First-principles data

We ran transition-state theory on HSE06-D3(BJ)//r²SCAN+rVV10 on (cyclopentadienyl)trimethoxohafnium adsorbed on a full inhibitor layer of (dimethylamino)trimethylsilane (bound by SiMe3(NMe2) + H* → SiC3H9* + C2H7N; 2.5 per nm²), less one molecule per cell, on amorphous HfO2 with 6.7×10¹⁴ OH/cm² (1.19 nm² supercell, gas pressure 10 Pa) (remark: not checked against measurements; one patch of a glass that a learned potential made; with estimated vibrations) and found that its log10(equilibrium coverage) of the molecularly adsorbed species at 250 °C, as a fraction of sites and with reactions neglected is -3.4.